{"compound": "θ-TaN(0001), with a full layer of NH in the places of the next N", "system": "reaction N-H* + MoCl5 → N-MoCl4* + HCl, 0.89 nm² cell", "method": "RPBE//r2SCAN+rVV10", "remark": "not checked against measurements; its electronic state is in doubt", "ΔE_rxn (separated reactants → separated products) [eV]": -0.59}
{"compound": "Cu2O(100) with 5.6 bridging OH per nm² (a model of copper's native oxide), carrying the product of O-H* + CoCp2 → O-Co(C5H5)* + CpH", "system": "reaction Co(C5H5)* + H2 → CoH* + CpH, 1.43 nm² cell", "method": "optB88-vdW//r2SCAN+rVV10", "remark": "not checked against measurements; its electronic state is in doubt; the precursor's own reaction is doubtful", "ΔE_rxn (separated reactants → separated products) [eV]": 1.69, "energy required to desorb the gaseous product [eV]": 1.89}
{"compound": "bare Mo(110)", "system": "reaction Ru(cymene)(chd) → Ru(chd)* + cymene* (Ru(cymene)(chd) = (1,3-cyclohexadiene)(p-cymene)ruthenium), 1.12 nm² cell", "method": "rev-vdW-DF2//r2SCAN+rVV10", "remark": "not checked against measurements", "E(adsorbed products) − E(separated reactants), with the surface annealed [eV]": -3.05}
{"compound": "OH-terminated amorphous HfO₂ (6.7 OH nm⁻²)", "system": "reaction [C4H9S]* + GaMe3 → Me* + [C4H9S]GaMe2 (GaMe3 = trimethylgallium) at a full inhibitor layer of butanethiol (bound by BuSH + OH* → C4H9S* + H2O; 3.3 per nm²), less one molecule per cell,, surface cell area 1.19 nm²", "method": "HSE06-D3(BJ)//r2SCAN+rVV10", "remark": "not checked against measurements; one patch of a glass that a learned potential made", "ΔE_rxn (separated reactants → separated products) [eV]": 2.03}
{"compound": "(0001)-oriented Ru with a (2×2) superstructure of hcp-bound O (one O per four surface Ru atoms)", "system": "reaction Ru(tmm)(CO)3 → Ru(tmm)(CO)2* + CO* (Ru(tmm)(CO)3 = tricarbonyl(trimethylenemethane)ruthenium) at a full inhibitor layer of (dimethylamino)trimethylsilane (bound by SiMe3(NMe2) → SiC3H9* + C2H6N*; 1.1 per nm²), surface cell area 1.76 nm²", "method": "optB88-vdW//r2SCAN+rVV10", "remark": "not checked against measurements; the inhibitors move aside, over an unknown barrier", "energy of the adsorbed products relative to the separated reactants [eV]": -1.51}
{"compound": "bare TiN(100)", "system": "reaction [C2H5S]* + Mo(CO)6 → [C2H5S]Mo(CO)5* + CO at a full inhibitor layer of diethyl sulfide (bound by Et2S → C2H5S* + C2H5*; 2.2 per nm²), less one molecule per cell,, 1.78 nm² cell", "method": "r2SCAN+rVV10", "remark": "not checked against measurements", "energy of the adsorbed products relative to the separated reactants [eV]": -0.61, "ΔE_rxn (separated reactants → separated products) [eV]": -0.59}
{"compound": "amorphous SiO2 with 4.1 OH per nm²", "system": "reaction O-H* + AlHMe2 → O-AlHMe* + CH4 (AlHMe2 = hydridodimethylaluminium), 1.45 nm² cell", "method": "rev-vdW-DF2//r2SCAN+rVV10", "remark": "not checked against measurements; one patch of a glass that a learned potential made; the slab has a lower form", "ΔE_rxn (separated reactants → separated products) [eV]": -2.67}
{"compound": "amorphous Si₃N₄, surface groups: 4.3 NH₂/nm² + 4.3 NH/nm²", "system": "reaction N-H* + Ru(acac)2(CO)2 → N-Ru(acac)(CO)2* + Hacac (Ru(acac)2(CO)2 = bis(acetylacetonato)dicarbonylruthenium), surface cell area 2.33 nm²", "method": "ωB97M-V//r2SCAN+rVV10", "remark": "not checked against measurements; its edge-sharing tetrahedra may be unusually reactive; one patch of a glass that a learned potential made; the slab has a lower form", "energy of the adsorbed products relative to the separated reactants [eV]": -0.06, "ΔE_rxn (separated reactants → separated products) [eV]": 1.21, "energy required to desorb the gaseous product [eV]": 1.27}
{"compound": "amorphous MoO₃ with 4.1 OH/nm² (model of the native oxide on Mo)", "system": "reaction O-H* + Mo(C6H6)2 → O-Mo(C6H6)(C6H6·H)*, surface cell area 1.46 nm²", "method": "r2SCAN+rVV10", "remark": "not checked against measurements; a structure isn't fully relaxed; one patch of a glass that a learned potential made", "energy of the adsorbed products relative to the separated reactants [eV]": -2.13}
{"compound": "wurtzite-type CoO(0001) surface with a bridging OH coverage of 5.7 nm⁻² (model of the native oxide of Co)", "system": "reaction MoCl5 → MoCl4* + Cl* at a full inhibitor layer of butylphosphonic acid (bound by BuPO3H2 → PC4H10O3* + H*; 2.8 per nm²), less one molecule per cell,, surface cell area 1.40 nm²", "method": "rev-vdW-DF2//r2SCAN+rVV10", "remark": "not checked against measurements; a surface atom is drawn up, over an unknown barrier; in the adsorbed product the ligand only bridges to the surface; this method nearly closes the oxide's gap", "energy of the adsorbed products relative to the separated reactants [eV]": -2.13}
{"compound": "bare (110) face of tungsten", "system": "reaction MoCl5 → MoCl5* (between the inhibitors) at a full inhibitor layer of 1-octanethiol (bound by OctSH → C8H17S* + ½ H2; 6.1 per nm²), less one molecule per cell,, surface cell area 1.48 nm²", "method": "optB88-vdW//r2SCAN+rVV10", "remark": "not checked against measurements; the inhibitors move aside, over an unknown barrier", "energy of the adsorbed products relative to the separated reactants [eV]": -3.49}
{"compound": "bare (111) face of copper", "system": "reaction Ru(tmm)(CO)3 → Ru(CO)3* + tmm* (Ru(tmm)(CO)3 = tricarbonyl(trimethylenemethane)ruthenium) at a full inhibitor layer of isopropanol (bound by iPrOH → C3H7O* + ½ H2; 3.4 per nm²), less one molecule per cell,, surface cell area 1.48 nm²", "method": "optB88-vdW//r2SCAN+rVV10", "remark": "not checked against measurements; the inhibitors move aside, over an unknown barrier", "energy of the adsorbed products relative to the separated reactants [eV]": -0.20}
{"compound": "H/Ge(100)-(2×1) at one H per dimer atom", "system": "reaction Ge-H* + Ru(tmm)(CO)3 → Ge-Ru(CO)3(tmm·H)* (Ru(tmm)(CO)3 = tricarbonyl(trimethylenemethane)ruthenium), surface cell area 1.28 nm²", "method": "HSE06-D3(BJ)//r2SCAN+rVV10", "remark": "not checked against measurements", "energy of the adsorbed products relative to the separated reactants [eV]": -1.37}
{"compound": "clean TiC(100) surface", "system": "reaction [C4H9S]* + Ru(EtCp)2 → EtCp* + [C4H9S]Ru(EtCp) (Ru(EtCp)2 = bis(ethylcyclopentadienyl)ruthenium) at a full inhibitor layer of butanethiol (bound by BuSH → C4H9S* + H*; 2.5 per nm²), less one molecule per cell,, surface cell area 1.21 nm²", "method": "optB88-vdW//r2SCAN+rVV10", "remark": "not checked against measurements", "ΔE_rxn (separated reactants → separated products) [eV]": 1.94}
{"compound": "a-Si₂N₂O with NH₂, OH and NH surface densities of 1.7, 3.4 and 3.4 nm⁻²", "system": "reaction O-H* + Hf(OtBu)4 → O-Hf(OtBu)3* + tBuOH (Hf(OtBu)4 = tetrakis(tert-butoxo)hafnium), surface cell area 1.18 nm²", "method": "rev-vdW-DF2//r2SCAN+rVV10", "remark": "not checked against measurements; its edge-sharing tetrahedra may be unusually reactive; one patch of a glass that a learned potential made; the slab has a lower form", "energy of the adsorbed products relative to the separated reactants [eV]": -0.94, "ΔE_rxn (separated reactants → separated products) [eV]": -0.81, "E(separated products) − E(separated reactants), with the surface annealed [eV]": -0.90, "energy required to desorb the gaseous product [eV]": 0.13}
{"compound": "product state of O-H* + Mo(cht)(CO)₃ → O-Mo(CO)₃(cht·H)* on amorphous TiO₂ with 4.1 OH per nm²", "system": "reaction Mo(CO)3(cht·H)* + H2 → Mo(CO)2(cht·H)(H2)* + CO, surface cell area 1.46 nm²", "method": "rev-vdW-DF2//r2SCAN+rVV10", "remark": "not checked against measurements; one patch of a glass that a learned potential made", "energy of the adsorbed products relative to the separated reactants [eV]": 0.74, "ΔE_rxn (separated reactants → separated products) [eV]": 1.05, "energy required to desorb the gaseous product [eV]": 0.31}
{"compound": "bare (0001) face of cobalt", "system": "reaction [C4H10O3P]* + HfCl4 → Cl* + [C4H10O3P]HfCl3* at a full inhibitor layer of butylphosphonic acid (bound by BuPO3H2 → PC4H10O3* + ½ H2; 5.4 per nm²), surface cell area 1.47 nm²", "method": "r2SCAN+rVV10", "remark": "not checked against measurements", "energy of the adsorbed products relative to the separated reactants [eV]": 0.21}
{"compound": "rutile SnO₂(110), hydroxylated (terminal OH: 4.7 nm⁻², bridging OH: 4.7 nm⁻²)", "system": "reaction O-H* + MoCl5 → O-MoCl4* + HCl, surface cell area 1.29 nm²", "method": "rev-vdW-DF2//r2SCAN+rVV10", "remark": "not checked against measurements; other bonds change too; sensitive to the slab's thickness", "energy of the adsorbed products relative to the separated reactants [eV]": -1.06, "ΔE_rxn (separated reactants → separated products) [eV]": -0.78, "energy required to desorb the gaseous product [eV]": 0.28}
{"compound": "H–Si(110) (every top-layer Si singly H-terminated)", "system": "reaction MoCl5 → MoCl4* + Cl* (opening one of the surface's Si-Si bonds), surface cell area 1.25 nm²", "method": "optB88-vdW//r2SCAN+rVV10", "remark": "not checked against measurements; other bonds change too", "energy of the adsorbed products relative to the separated reactants [eV]": -0.03}
{"compound": "bare (110) face of tantalum", "system": "reaction Ru(tmm)(CO)3 → C7H5O3Ru* + H* (by C-H scission; Ru(tmm)(CO)3 = tricarbonyl(trimethylenemethane)ruthenium), surface cell area 1.23 nm²", "method": "r2SCAN+rVV10", "remark": "not checked against measurements", "energy of the adsorbed products relative to the separated reactants [eV]": -9.00}
{"compound": "m-ZrO₂(1̄11) hydroxylated with 4.5 bridging OH nm⁻²", "system": "reaction O-H* + Ru(cymene)(chd) → O-Ru(cymene)(chd·H)* (Ru(cymene)(chd) = (1,3-cyclohexadiene)(p-cymene)ruthenium), surface cell area 1.33 nm²", "method": "optB88-vdW//r2SCAN+rVV10", "remark": "not checked against measurements", "energy of the adsorbed products relative to the separated reactants [eV]": -0.46}